crystal & symmetry & system & theory & result \\
\hline
trigonal AuI & P3$_{2}$21 & - & DFT-r2SCAN & net spin moment 0.0 Bohr magnetons per atom \\
tetragonal BaAgTeF & P4/nmm & - & r2SCAN+rVV10 & shear modulus 18 GPa; Young's modulus E 49 GPa \\
orthorhombic BaO$_{3}$ & Aea2 & - & DFT-r2SCAN & shear modulus 18 GPa; Young's modulus E 49 GPa \\
Li2Pd2Be & Immm & (001) surface & RPA, on RPBE's structures & RPA adsorption energy of H 0.06 eV; adsorption energy of CO in the random phase approximation -0.28 eV; atomic hydrogen adsorption energy minus CO adsorption energy within the random-phase approximation (RPA) 0.34 eV \\